DFT results

Task: estimate the TASK on r²SCAN geometries result for MgZnO2 (Pmc21) with W replacing 6.25% of the Zn atoms, i.e. 1.3×10²¹ W atoms per cm³ (ordered alloy, periodic array of neutral dopants, at the undoped r2SCAN lattice, site symmetry 1, no spin-orbit coupling) (remark: not checked against measurements; another form is close in energy, and other methods may prefer it).
Answer: theoretical mean energy of the lowest majority-spin W d level in the gap (above the valence band edge) 1.95 eV, theoretical bottom of the lowest majority-spin W d level in the gap (above the valence band edge) 1.82 eV, theoretical top of the lowest majority-spin W d level in the gap (above the valence band edge) 2.08 eV, filling of the lowest majority-spin W d level in the gap 100 % and share on W of the lowest majority-spin W d level in the gap 57 %